First-principles data

| Crystal | Symmetry | Case | Theory | Ionization potential (IP) [eV] | experimental value |
|---|---|---|---|---|---|
| ClTl | Fm-3m | (001) surface plane, thickness t = 13.1 Å | PBEsol | 5.59 | - |
| AgInTe2 | R3m | (11-20) surface, 6.9 Å film | PBE+D3(BJ) | 4.90 | - |
| CdHgS₃Zn | P3m1 | (11-20) surface plane, thickness t = 4.0 Å | PBEsol | 5.91 | - |
| diamond (C) | - | (111) surface plane, H-terminated 8.2 Å slab | HSE03 | 4.09 | - |
| tetragonal BaO2 | I4/mmm | (001) surface, 6.9 Å film | HSE06@PBE | 5.66 | - |
| YScInN3 | P3m1 | (11-20) surface, 6.6 Å film | r²SCAN | 3.88 | - |
| zinc-blende GaN | F-43m | (110) surface, 7.9 Å film | HSE06@PBE | 6.63 | GaN (P63mc): ionisation energy = 7.5 eV (p-type; sum of electron affinity and band gap) |
| Al₂AsGaSb₂ | Imm2 | (100) surface plane, thickness t = 10.7 Å | HSE06@PBE | 5.24 | - |
| MoSSe | Cm | sheet, number of layers: 1 | LDA | 5.85 | - |
| I₄MgZn | P2/m | sheet, number of layers: 1 | r²SCAN+rVV10 | 6.56 | - |
| CdO₂Zn | R3m | (11-20) surface plane, thickness t = 6.9 Å | PBE+D3(BJ) | 5.80 | - |
| Ag₂S | Cmcm | (010) surface plane, thickness t = 13.9 Å | PBEsol | 5.76 | - |
| SnGe2 | C2/m | (001) surface, 5.4 Å film, hydrogen-capped | PBEsol | 4.81 | - |
| As₂MgSi | P3m1 | (11-20) surface plane, thickness t = 10.1 Å | PBEsol+D3(BJ) | 4.71 | - |
| Cd5S3SeTe | R3m | (11-20) surface, 6.4 Å film | PBEsol | 5.63 | - |
| AlAsGa₂Sb₂ | - | (010) film, ~9 Å thick ({100} of the parent tetragonal lattice), outermost As replaced by P | PW91 | 4.75 | - |